DFT results

1. amorphous InGaZnO4 of low density (5.53 g/cm³), O atom (neighbours Ga at 1.88 Å (which has 4 O), Ga at 1.89 Å (5 O), Ga at 1.93 Å (5 O)), defect-free, quenched sample 7, 1 eV broadening, energy scale calibrated to ZnO's measured peak: r²SCAN with half a core hole (remark: such values missed their lab check; a learned potential made the glass) O K-edge absorption onset at a cross section of 0.25 Mb 533.04 eV, O K-edge XAS intensity-weighted average energy (IWAE, 528–548 eV) 539.31 eV, oxygen K-edge absorption peak energy (1st of 2 peaks) 535.7 eV, O K-edge absorption peak energy (2nd of 2 peaks) 538.9 eV